Calculated properties

[HSE06 ΔSCF on r2SCAN+rVV10 geometries] amorphous HfO2 with a surface fluorine density of 6.7 nm⁻², surface Hf atom (bonded to 6 O, and to O of the adsorbate; 3.8 Å below the adsorbate-free surface's top heavy atom) beside reacted MoO2Cl2 (split into ClMoO2 (on Hf and O) and Cl (on Hf)), coverage 0.84 × 10¹⁴ cm⁻² (remark: its lab check passed, but had no case like this; one small patch, and a learned potential made the glass; the surface is metastable, as it has a lower form; other products may be lower; less sure for a transition metal in a compound): XPS chemical shift of Hf 4f7/2 from the substrate component = 0.23 eV